## tetragonal CoAuSn$_{4}$ (space group P4/mmm)
PET-OMat-S (machine-learned potential) results
minimum optical phonon frequency ω$_{min}$ at the Γ point (imaginary modes negative): 41.51 cm⁻¹

## tetragonal CoPt$_{2}$Ni (space group P4/mmm)
MACE-MPA-0 (machine-learned potential) results
minimum optical phonon frequency ω$_{min}$ at the Γ point (imaginary modes negative): 97.50 cm⁻¹

## monoclinic Li$_{2}$ZnSiS$_{2}$Se$_{2}$ (space group C2)
DFT-r2SCAN results
minimum optical phonon frequency ω$_{min}$ at the Γ point (imaginary modes negative): 88.91 cm⁻¹

## orthorhombic BaLaCuSe$_{3}$ (space group Cmcm), on the lattice of BaYCuSe3
PET-MAD-S 1.6 (machine-learned potential) results
minimum optical phonon frequency ω$_{min}$ at the Γ point (imaginary modes negative): 44.43 cm⁻¹